Computed values

Compound & Symmetry & System & Method & Remark & Result \\
\hline
Na2PS3 & C2/m & - & GGA-PBE & - & computed widest gap near the Fermi level 2.711 eV; computed gap between filled and empty levels 2.711 eV \\
sinoite (Si$_{2}$N$_{2}$O) & - & Ga dopant on a Si site (Ga$_{Si}$), 1 in 12 & LAK & - & computed widest gap near the Fermi level 5.163 eV; computed gap between filled and empty levels 0.000 eV \\
C2 Si1 Sn1 & P$\bar{4}$m2, no. 115 & neutral Sn vacancy (V$_{Sn}$), 32-atom cell & r²SCAN & - & computed widest gap near the Fermi level 1.190 eV; computed gap between filled and empty levels 0.165 eV \\
Ge1 O4 Si1 & C222$_{1}$, no. 20 & - & GGA-PBEsol & - & computed widest gap near the Fermi level 3.989 eV; computed gap between filled and empty levels 3.989 eV \\
Cd1 S8 Zn7 & P3m1, no. 156 & P dopant on a S site (P$_{S}$) (site 3 of 8), 12.5% P & HSE06+D3(BJ) & doubtful & computed widest gap near the Fermi level 1.770 eV; net spin moment of the cell 0.000 μB; largest spin moment on one atom 0.000 μB \\
Hg1 Mg1 Te3 Zn1 & P3m1, no. 156 & neutral Mg antisite on the Zn site (Mg$_{Zn}$), 24-atom cell & r2SCAN+rVV10+SOC & - & computed widest gap near the Fermi level 0.668 eV; computed gap between filled and empty levels 0.668 eV \\
Ge2Si5 & Imm2 & C substituting for Ge (site 4 of 4), 1 in 8 & HSE & - & computed widest gap near the Fermi level 0.617 eV; computed gap between filled and empty levels 0.617 eV \\
Gd3 La1 O6 & Pm, no. 6 & As dopant on an O site (As$_{O}$) (site 1 of 6), 1 in 18 & HSE & - & computed widest gap near the Fermi level 2.252 eV; computed gap between filled and empty levels 1.388 eV; net spin moment of the cell 64 μB; largest spin moment on one atom 6.883 μB \\